Calculated properties

rhombohedral LiCuCl$_2$ [R$\bar{3}$m], at 9 GPa; revPBE+D3; volume per atom 14.5 A^3/atom